Calculated properties

[HSE] WIrRh (P21/m), (010) surface, 4.3 Å film: mean density of states in a window of roughly ±0.2 eV centred on E_F = 0.615 states/eV per atom
[rev-vdW-DF2] VW3Cr2B4 (No. 5), neutral Va_W (site 1 of 2), 30-atom cell, μ_i = μ_i(pure element) (remark: doubtful: it includes the strain energy of another functional's geometry): E_form = 2.94 eV